formula & case & functional & remark & result \\
\hline
the aqueous cleavage of the Si-F bond of Si(OH)2F-F by water & 3 further explicit waters, in pure water, associative path & ωB97M-V/C-PCM//B3LYP-D4 & this method missed its lab check & Gibbs free energy of activation ΔG‡ at 25 °C for the greatest climb from the reactants or any previously reached minimum 55.6 kJ/mol; log10(k$_{Eyring}$/s⁻¹) per bond at 25 °C in pure water 3.1 \\
the reaction Rh(CH2CHCH)* → Rh* + CH2CHCH* on Al/Rh-terminated RhAl(110) & - & harmonic transition-state theory on RPBE//rev-vdW-DF2 & - & log10 k$_{fwd}$ (s⁻¹) at 200 °C 4.0; log10 k$_{fwd}$ (s⁻¹) at 300 °C 5.6; log10 k$_{fwd}$ (s⁻¹) at 400 °C 6.8; log10 of the reverse rate constant in s⁻¹ at 300 °C, per site at unit coverages 10.7 \\